{"formula": "intermetallic LaCuAl6", "sg": "P4/mmm", "xc": "r²SCAN", "volume-normalized absorption cross section of a small nanosphere in water (400–700 nm) [μm²/μm³]": 9.3, "volume-normalized absorption cross section of a small nanosphere in water (700–1350 nm) [μm²/μm³]": 4.4}
{"formula": "calcium magnesium palladium phosphide (CaMgPd5P2)", "sg": "P4/mmm", "xc": "r²SCAN", "volume-normalized absorption cross section of a small nanosphere in water (400–700 nm) [μm²/μm³]": 19, "volume-normalized absorption cross section of a small nanosphere in water (700–1350 nm) [μm²/μm³]": 3.9}
{"formula": "Sc5Ru6Sn", "sg": "Cmmm", "xc": "r²SCAN", "volume-normalized absorption cross section of a small nanosphere in water (400–700 nm) [μm²/μm³]": 13, "volume-normalized absorption cross section of a small nanosphere in water (700–1350 nm) [μm²/μm³]": 10}
{"formula": "ZrAuZn2", "sg": "F-43m", "xc": "r²SCAN", "volume-normalized absorption cross section of a small nanosphere in water (400–700 nm) [μm²/μm³]": 13, "volume-normalized absorption cross section of a small nanosphere in water (700–1350 nm) [μm²/μm³]": 5.1}
{"formula": "niobium ruthenium arsenide (NbRuAs)", "sg": "P-62m", "xc": "r²SCAN", "volume-normalized absorption cross section of a small nanosphere in water (400–700 nm) [μm²/μm³]": 10, "volume-normalized absorption cross section of a small nanosphere in water (700–1350 nm) [μm²/μm³]": 3.6}
{"formula": "Pt12AuIn3", "sg": "P4/mmm", "xc": "r²SCAN", "volume-normalized absorption cross section of a small nanosphere in water (400–700 nm) [μm²/μm³]": 15, "volume-normalized absorption cross section of a small nanosphere in water (700–1350 nm) [μm²/μm³]": 4.1}
{"formula": "intermetallic RuSn6Bi2", "sg": "P-62m", "xc": "r2SCAN+rVV10", "volume-normalized absorption cross section of a small nanosphere in water (400–700 nm) [μm²/μm³]": 9.5, "volume-normalized absorption cross section of a small nanosphere in water (700–1350 nm) [μm²/μm³]": 3.1}
{"formula": "titanium tantalum carbide (Ti3Ta2C4)", "sg": "C2/m", "xc": "r²SCAN", "volume-normalized absorption cross section of a small nanosphere in water (400–700 nm) [μm²/μm³]": 13, "volume-normalized absorption cross section of a small nanosphere in water (700–1350 nm) [μm²/μm³]": 5.2}
{"formula": "ordered Mg0.875Zn0.125", "sg": "I4/mmm", "xc": "r²SCAN", "volume-normalized absorption cross section of a small nanosphere in water (400–700 nm) [μm²/μm³]": 4.4, "volume-normalized absorption cross section of a small nanosphere in water (700–1350 nm) [μm²/μm³]": 1.1}
{"formula": "intermetallic MgIrSn", "sg": "P4/nmm", "xc": "r²SCAN", "volume-normalized absorption cross section of a small nanosphere in water (400–700 nm) [μm²/μm³]": 17, "volume-normalized absorption cross section of a small nanosphere in water (700–1350 nm) [μm²/μm³]": 7.2}
{"formula": "Hf3Rh2Si3", "sg": "Cmcm", "xc": "r²SCAN", "volume-normalized absorption cross section of a small nanosphere in water (400–700 nm) [μm²/μm³]": 13, "volume-normalized absorption cross section of a small nanosphere in water (700–1350 nm) [μm²/μm³]": 5.6}
{"formula": "Sr2La4As3O2", "sg": "I4/mmm", "xc": "r2SCAN+rVV10", "volume-normalized absorption cross section of a small nanosphere in water (400–700 nm) [μm²/μm³]": 8.8, "volume-normalized absorption cross section of a small nanosphere in water (700–1350 nm) [μm²/μm³]": 12}
{"formula": "Y8Si3Te3S", "sg": "R-3m", "xc": "r2SCAN+rVV10", "volume-normalized absorption cross section of a small nanosphere in water (400–700 nm) [μm²/μm³]": 18, "volume-normalized absorption cross section of a small nanosphere in water (700–1350 nm) [μm²/μm³]": 7.3}
{"formula": "samarium nickel boride (SmNi2B2)", "sg": "C2/c", "xc": "r²SCAN", "volume-normalized absorption cross section of a small nanosphere in water (400–700 nm) [μm²/μm³]": 19, "volume-normalized absorption cross section of a small nanosphere in water (700–1350 nm) [μm²/μm³]": 6.1}
{"formula": "intermetallic Sc3Cu", "sg": "Immm", "xc": "r²SCAN", "volume-normalized absorption cross section of a small nanosphere in water (400–700 nm) [μm²/μm³]": 22, "volume-normalized absorption cross section of a small nanosphere in water (700–1350 nm) [μm²/μm³]": 7.7}
{"formula": "Ca6Ag2Ga", "sg": "Fmmm", "xc": "r²SCAN", "volume-normalized absorption cross section of a small nanosphere in water (400–700 nm) [μm²/μm³]": 57, "volume-normalized absorption cross section of a small nanosphere in water (700–1350 nm) [μm²/μm³]": 5.3}
{"formula": "barium scandium tantalum selenide (Ba2ScTaSe6)", "sg": "R-3m", "xc": "r2SCAN+rVV10", "volume-normalized absorption cross section of a small nanosphere in water (400–700 nm) [μm²/μm³]": 14, "volume-normalized absorption cross section of a small nanosphere in water (700–1350 nm) [μm²/μm³]": 4.6}
{"formula": "zirconium ruthenium gallium boride (Zr2Ru5GaB2)", "sg": "P4/mbm", "xc": "r²SCAN", "volume-normalized absorption cross section of a small nanosphere in water (400–700 nm) [μm²/μm³]": 8.9, "volume-normalized absorption cross section of a small nanosphere in water (700–1350 nm) [μm²/μm³]": 5.6}
{"formula": "iron germanide (Fe7Ge)", "sg": "I4/mmm", "xc": "r²SCAN", "volume-normalized absorption cross section of a small nanosphere in water (400–700 nm) [μm²/μm³]": 16, "volume-normalized absorption cross section of a small nanosphere in water (700–1350 nm) [μm²/μm³]": 4.6}
{"formula": "intermetallic NbCoGa", "sg": "P63/mmc", "xc": "r²SCAN", "volume-normalized absorption cross section of a small nanosphere in water (400–700 nm) [μm²/μm³]": 13, "volume-normalized absorption cross section of a small nanosphere in water (700–1350 nm) [μm²/μm³]": 3.9}
{"formula": "Ta2MnCoIr2Zn2", "sg": "P-4m2", "xc": "r²SCAN", "volume-normalized absorption cross section of a small nanosphere in water (400–700 nm) [μm²/μm³]": 8.6, "volume-normalized absorption cross section of a small nanosphere in water (700–1350 nm) [μm²/μm³]": 4.6}
{"formula": "ScSnTe", "sg": "P4/nmm", "xc": "r2SCAN+rVV10", "volume-normalized absorption cross section of a small nanosphere in water (400–700 nm) [μm²/μm³]": 12, "volume-normalized absorption cross section of a small nanosphere in water (700–1350 nm) [μm²/μm³]": 7.0}
{"formula": "Ba2CuGeSi2", "sg": "Fmmm", "xc": "r²SCAN", "volume-normalized absorption cross section of a small nanosphere in water (400–700 nm) [μm²/μm³]": 12, "volume-normalized absorption cross section of a small nanosphere in water (700–1350 nm) [μm²/μm³]": 5.2}
{"formula": "intermetallic NiAl12", "sg": "Im-3", "xc": "r²SCAN", "volume-normalized absorption cross section of a small nanosphere in water (400–700 nm) [μm²/μm³]": 5.2, "volume-normalized absorption cross section of a small nanosphere in water (700–1350 nm) [μm²/μm³]": 1.3}